Calculated properties

r2SCAN-D4//ωB97X-D3(BJ) predicts that the product complex of the gas-phase protolysis Nb((CH3)3CN)(N(CH3)2)3 + H2O2 → Nb((CH3)3CN)(N(CH3)2)2(OOH) + HN(CH3)2 (singlet) (remark: not checked against measurements) has a relative enthalpy at 298 K (vs. separated reactants) of -138.1 kJ/mol.

HSE06 on r2SCAN geometries predicts that an In atom (bonded to 5 O; to 6 O without the defect; 2.37 Å from the defect) at an O vacancy (charge +2; the missing O was bonded to 4 In; nearest metals In at 2.2 Å, In at 2.4 Å, In at 2.7 Å, In at 2.8 Å and In at 3.5 Å) in In-Ga-Zn oxide (amorphous, 10:1:1 metal atomic ratio) (remark: such values missed their lab check, which had only other elements; a learned potential made the glass; the sign means little, as η is near 1) has a nuclear quadrupole interaction constant C_Q(¹¹⁵In) of 174 MHz.

r2SCAN gives an extra W atom in amorphous GeSe (charge +2, mean over cells' lowest sites) (remark: a learned potential made the glass; charge or spin leaves the guest in some cells; an electronic state is unsure) a net atomic charge of W from Bader analysis of 0.98 e and a total spin moment M_tot of 0.0 Bohr magnetons.

r2SCAN+rVV10 gives the removal of one surface atom as AuCl3(g) on initially bare Au(111), after adsorbing 4.6 Cl per nm² (0.87 nm² cell) (remark: not checked against measurements; an upper bound) an E_removal (easiest site found, any ligands from the surface) of 4.81 eV.

r2SCAN with half a core hole gives an O atom (neighbours Ga at 1.91 Å (which has 4 O), Zn at 1.98 Å (4 O), In at 2.12 Å (6 O), In at 2.24 Å (5 O)) in In-Ga-Zn oxide (amorphous, 1:4:1 metal atomic ratio) (defect-free, quenched sample 7, 1 eV broadening, energy scale calibrated to ZnO's measured peak) (remark: not checked against measurements; a learned potential made the glass) an O K-edge σ_abs at peak 1 of 3 of 0.95 Mb, a σ_peak (O K-edge, 2nd of 3 peaks) of 0.98 Mb and an O K-edge absorption cross section at the 3rd of 3 peaks of 1.31 Mb.

PBEsol on HSE06 geometries gives Ti on La's site in hexagonal La2O3 (P-3m1) (charge 0, spin 1/2, about Cs symmetry, nucleus: Ti with 4 O at 1.91 to 2.03 Å, part of the defect and with the most spin) an integrated spin magnetization in the atom's Voronoi volume of 0.757 electrons.

r2SCAN+rVV10 predicts that the reaction Si-O + HCl → Si-Cl + H-O of one molecule with one Si-O bond in SiOₓ (amorphous, x = 1.5, cell formula Si44O66) (at one 1.63 Å bond picked as typical, with the attacked Si bonded to 4 O, and the leaving O to 2 Si at an angle of 156° to the bond) (remark: the glass is a bond-switching model) has a ZPE(pre-reaction complex) − ZPE(free molecule) − ZPE(empty glass) of 0.07 eV, a zero-point energy correction to the transition-state energy relative to the free gas and the empty glass of 0.12 eV and a ZPE correction to ΔE_rxn (relative to the separated gas molecule and glass) of 0.14 eV.

LAK on r2SCAN geometries gives an O atom (bonded to 3 In and 1 Zn at 2.04 to 2.21 Å) in amorphous In-Ga-Zn oxide (In:Ga:Zn = 5:1:3) (defect-free, quenched sample 5) (remark: such values missed their lab check; a learned potential made the glass) a ¹⁷O quadrupole coupling C_Q (eQV_zz/h) of 1.96 MHz.

r2SCAN predicts that Ge in an interstitial position (Ge_i) in hexagonal Ti2AlC (No. 194) (remark: not checked against measurements) has an E_sol(Ge) vs. bulk Ge of 0.28 eV.

harmonic transition-state theory on RPBE//rev-vdW-DF2 gives the reaction CH3C* → CH3* + C* on Al-terminated D023-ZrAl3(110) a log₁₀ of the forward rate constant kf (s⁻¹) at 200 °C of -1.5, a log₁₀ of the forward rate constant kf (s⁻¹) at 300 °C of 1.1, a log₁₀ of the forward rate constant kf (s⁻¹) at 400 °C of 2.9 and a common logarithm of the rate constant of the back reaction in s⁻¹ per site, at 300 °C and unit coverages of 2.7.

binary-encounter-Bethe (BEB) theory on G0W0 levels//ωB97X-D3(BJ) predicts that gaseous ZnH(OSiMe3) (name: hydrido(trimethylsiloxo)zinc) (remark: not checked against measurements) has a Maxwell-averaged electron ionisation rate coefficient ⟨σv⟩ at Te = 2 eV of 3.3e-16 m³/s, a Maxwell-averaged electron ionisation rate coefficient ⟨σv⟩ at Te = 3 eV of 3.1e-15 m³/s, a Maxwell-averaged electron ionisation rate coefficient ⟨σv⟩ at Te = 5 eV of 2.2e-14 m³/s and a Maxwell-averaged electron ionisation rate coefficient ⟨σv⟩ at Te = 10 eV of 1.2e-13 m³/s.

PBEsol on HSE06 geometries gives Au incorporated on the Ga sublattice (AuGa) in monoclinic InGaZnO4 (No. 10) (Ga and Zn ordered in rows, charge -1, spin 1/2, about Cs symmetry, nucleus: Ga with 5 O at 1.91 to 1.97 Å, 3.12 Å from the atom with the most spin) (remark: the isotropic part lacks core polarization) a Fermi contact term for ⁶⁹Ga of -23.1 MHz and a dipolar hyperfine coupling T(⁶⁹Ga) (A∥ = A_iso + 2T) of 0.80 MHz.

r2SCAN gives an O atom (bonded to 3 Ga; 3.32 Å from the defect) at an O vacancy (charge +2; the missing O was bonded to 3 Ga; nearest metals Ga at 1.9 Å, Ga at 2.1 Å, Ga at 2.4 Å, Ga at 3.5 Å and Ga at 3.5 Å) in amorphous Ga2O3 (a-Ga2O3) (remark: not checked against measurements; a learned potential made the glass; without the cell's charged background, about 0.2 eV higher per unit of positive charge; with the core hole its sign may differ) an initial-state O 1s binding energy relative to the average for oxygen in the defect-free film of 0.19 eV and an initial-state oxygen 1s core-electron binding energy minus that of the same atom without the defect of 0.49 eV.

transition-state theory on RPBE with PBEsol's prefactor predicts that an isolated Co adatom on 2 ML of pseudomorphic Co on Rh(111) (remark: not checked against measurements; it's partly embedded in the top layer; the added element's arrangement is assumed) has a single-path hopping rate in the most favorable direction at 25 °C of 4.9e+10 s⁻¹ and a single-path hopping rate in the most favorable direction at 100 °C of 1.3e+11 s⁻¹.

r2SCAN+rVV10//rev-vdW-DF2 gives the reaction Al(C2H5)3* → Al(C2H5)2* + C2H5* on Al-terminated Al3Ti(110) precovered with 7.1 Br per nm² (1.4 nm² cell) (remark: the same calculation in rev-vdW-DF2 missed its lab check on clean surfaces' barriers; the layer has a lower arrangement that the search missed; the surface itself rearranges; the search may have missed a lower arrangement of the layer; may include a further rebuilding of the surface; only an estimate, as no saddle converged) a TS energy vs. gas-phase reactant of 0.59 eV.

RPBE//r2SCAN+rVV10 predicts that the etch step (*Ge)(*Si)(*SiH)Ge(OH) + H2O(g) + H2O(g) → (*Ge)(*Si)Ge(OH)2 + *SiH2 + H2O(g) (H2O breaking the Ge-Si dimer bond, with a second H2O as the proton's relay) on H/Si0.5Ge0.5(100)-(2×1) at a coverage of one H on each dimer atom (at the Ge that starts bonded to O at 1.81, Si at 2.40, Si at 2.48 and Ge at 2.45 Å, whose 2.48 Å bond breaks, 1.22 nm² cell) (remark: r2SCAN+rVV10 missed its lab check on barriers; a higher saddle may lie on the way; a lower path may exist; one random arrangement of the alloy; the saddle covers only part of the step) has an intrinsic activation barrier (referenced to the adsorbed reactants) of 1.50 eV, an E(TS) − E(separated reactants) of 1.40 eV and an energy barrier for the back reaction from the adsorbed product complex of 1.27 eV.

r2SCAN+rVV10 gives the etch step (*N)2(*NH)Zr(NH2) + HF(g) + H2O(g) → (*N)2(*NH)ZrF + H2O(g) + NH3(g) (HF replacing NH2, with H2O as the proton's relay; Zr in place of the reacting Si atom; the site also has a dative bond to *NH) on β-Si3N4(0001) with a mixed termination of 6.0 NH2 nm⁻² and 6.0 NH nm⁻² (1.50 nm² cell) (remark: the saddle covers only a later part of the step; the saddle may be that of another motion) a change in the slab's outward dipole per simulation cell on going from the unreacted surface to the saddle point of 0.10 e Å.

LAK on r2SCAN geometries gives an O atom (bonded to 1 In and 2 Ga; 3.77 Å from the defect) at interstitial H (charge -1; as a hydroxyl; nearest metals Ga at 2.3 Å, Ga at 2.4 Å, In at 2.7 Å, In at 2.8 Å and In at 3.0 Å) in In-Ga-Zn oxide (amorphous, 2:3:1 metal atomic ratio) (remark: such values missed their lab check; a learned potential made the glass; metals trap two of the electrons, and in HSE06 such forms are almost never as stable as charge +1; includes a lasting rearrangement of the glass) a ¹⁷O quadrupole coupling C_Q (eQV_zz/h) of 3.83 MHz.

r2SCAN+rVV10 gives Ba incorporated on the Mo sublattice (BaMo) in 3R-MoS2 (No. 160) (remark: the spin is unsure; this charge state isn't settled) a m_loc(Ba), q = 0, PAW-sphere projection of 0.02 Bohr magnetons.

ωB97M-V/SMD//B3LYP-D4 predicts that the aqueous cleavage of the Si-Ge bond of SiH2-Ge on an edge of a ten-atom cage cut from silicon and capped with H, as on a (100) face, with Si elsewhere (a cluster model of SiGe) by F⁻ (3 further explicit waters, etchant at 1 mol/L, associative path) (remark: this method missed its lab check; ωB97M-V's barriers for Ge and SiGe are far above those from measured etch rates) has a free energy of activation ΔG_act (25 °C, max. rise from reactants or any prior minimum) of 85.3 kJ/mol, a log10 of the Eyring rate constant per bond (s⁻¹) at 25 °C and 1 M etchant of -2.2 and a log k2 (Eyring, per bond, k2 in M⁻¹ s⁻¹, 25 °C, infinite dilution) of -2.2.

HSE06 ΔSCF on r2SCAN+rVV10 geometries predicts that a surface O atom (bonded to H and Ta, and to Mo of the adsorbate; 1.9 Å below the adsorbate-free surface's top heavy atom) beside intact adsorbed MoO2Cl2 on non-crystalline Ta2O5 carrying 4.7 OH per nm² of surface (coverage 0.79 per nm²) (remark: its lab check passed, but had no case like this; one small patch, and a learned potential made the glass; the surface is metastable, as it has a lower form) has an O 1s BE (vs. E_vac of the adsorbate-free surface, one-point calibration to experiment) of 537.05 eV and an O 1s binding energy shift relative to the substrate peak of 1.73 eV.

rev-vdW-DF2 predicts that solid Cr(C8H13O3)3 (C8H13O3 has SMILES CC([O-])=CC(=O)OC(C)(C)C) (molecular crystal, space group P21/c, 4 formula units per primitive cell, hypothetical packing copied from the Fe analogue) has an average Cr–O bond length of 1.962 Å, a shortest intermolecular H···H distance of 2.03 Å, a minimum intermolecular C–H distance of 2.75 Å and a minimum intermolecular O–H distance of 2.51 Å.

r2SCAN with semicore states predicts that an O atom (bonded to 1 In and 2 Ga at 1.85 to 2.10 Å) in In-Ga-Zn oxide (amorphous, 1:2:1 metal atomic ratio) (defect-free, quenched sample 6) (remark: such values missed their lab check; a learned potential made the glass) has a ¹⁷O quadrupole coupling C_Q (eQV_zz/h) of 6.94 MHz.

r2SCAN predicts that the H–Cl complex (H_i–Cl_S) in zinc-blende ZnS (No. 216) (charge 0, C2v symmetry) has a mean H–Zn distance over 2 neighbors of the defect H atom in a 64-site cell with one k-point of 1.696 Å, a mean Cl–Zn distance over 2 neighbors of the defect Cl atom in a 64-site cell with one k-point of 2.354 Å and a total magnetic moment (spin contribution) of 0 Bohr magnetons.